DFT results

- LaY$_{3}$Pt$_{2}$ (space group Pmc2$_{1}$): r²SCAN worst-axis resistivity scaling figure of merit ρ$_{0}$ × λ 40.5 ×10⁻¹⁶ Ω m²
- RbZnSbCl6 (space group P312): r2SCAN+rVV10 electron DOS mass m$_{de}$ 1.8 m_0, N$_{C}$ (300 K) 5.9e+19 cm⁻³, energy separation to the next conduction band 0.19 eV, hole effective mass m$_{h}$* 22 m_0, valence-band density-of-states effective mass 26 m_0, VB effective density of states at 300 K 3.3e+21 cm⁻³